Calculated properties

r²SCAN+rVV10 with HSE06 band edges predicts that P213 FeSi(100) on I-42m Zr3GeO8(101) has a band offset VBM(FeSi) − VBM(Zr₃GeO₈) of 3.04 eV and a band offset CBM(FeSi) − CBM(Zr₃GeO₈) of -1.22 eV. r²SCAN+rVV10 gives lutetium niobate (010)/CsCuO(100) an ideal work of separation (W_sep) of 0.874 J/m^2, a shortest interatomic distance across the interface of 2.09 Å and an interfacial dipole shift of 2.08 eV. r2SCAN predicts that Sc₈ZrN₆ in R-3 has a theoretical density of 4.16 g/cm^3, an energy above the convex hull of competing phases of 30 meV/atom, a cohesive energy of 6.18 eV per atom and a DOS(EF) of 0.33 per eV per atom. r²SCAN+rVV10 gives I4/mmm K2HgO2(001) on Fm-3m SrO(100) an ideal work of separation (W_sep) of 0.262 J/m^2, a shortest interatomic distance across the interface of 2.89 Å and an interfacial dipole shift of -0.551 eV. r²SCAN+rVV10 gives tin(100)/titanium monoboride (001), lattice match 2 an ideal work of separation (W_sep) of 2.86 J/m^2, a shortest interatomic distance across the interface of 2.44 Å and a Φ(Sn) − Φ(TiB) of 0.239 eV. r²SCAN+rVV10 gives scandium monoselenide (100)/indium antimonide (110) (remark: this method failed a lab check: work of separation) an ideal work of separation (W_sep) of 0.717 J/m^2. r²SCAN+rVV10 gives R-3m KTbS2(0001) on Cmcm Ta3N5(001) an ideal work of separation (W_sep) of 0.706 J/m^2, a shortest interatomic distance across the interface of 2.64 Å and an interfacial dipole shift of -2.99 eV. r2SCAN predicts that chromium on zinc telluride (001) has an interfacial energy per unit area (γ_int) of 2.08 J/m^2. r²SCAN+rVV10 gives zirconium trisulfide (001)/tantalum oxynitride (100) an ideal work of separation (W_sep) of 0.302 J/m^2, a shortest interatomic distance across the interface of 2.95 Å and an interfacial dipole shift of -0.190 eV. r²SCAN+rVV10 with HSE06 band edges predicts that barium tritelluride (001) on an indium phosphide (100) substrate has a band offset VBM(BaTe₃) − VBM(InP) of 0.110 eV and a band offset CBM(BaTe₃) − CBM(InP) of 0.110 eV. r²SCAN+rVV10 predicts that Nb₂AlC(10-10)/YNiBi(110) (remark: this method failed a lab check: work of separation) has an ideal work of separation (W_sep) of 1.84 J/m^2. r²SCAN with HSE06 band edges gives tungsten digermanide on cadmium telluride (001) (remark: this method failed a lab check: a barrier's change between two contacts on one III–V crystal; this method failed a lab check: a barrier's change between two nitrides or other such compounds on Si or Ge) a ΦBn of 0.338 eV and a ΦBp of 0.905 eV. r²SCAN+rVV10 gives YZn(111)/gold(111) an ideal work of separation (W_sep) of 3.15 J/m^2, a shortest interatomic distance across the interface of 2.62 Å and a Φ(YZn) − Φ(Au) of -2.71 eV. r²SCAN+rVV10 predicts that Fm-3m Ag(111) on Fddd TiSi2(010) has an ideal work of separation (W_sep) of 2.27 J/m^2, a shortest interatomic distance across the interface of 2.51 Å and a Φ(Ag) − Φ(TiSi₂) of 0.0494 eV. r²SCAN+rVV10 predicts that NiMnSb(110)/copper aluminum diselenide (101) has a shortest interatomic distance across the interface of 2.34 Å and an interfacial dipole shift of -0.203 eV. r²SCAN+rVV10 with HSE06 band edges predicts that gadolinium scandate (110) on a tungsten disulfide (0001) substrate (remark: 4f levels left out) has a band offset VBM(GdScO₃) − VBM(WS₂) of -0.629 eV and a band offset CBM(GdScO₃) − CBM(WS₂) of 4.15 eV.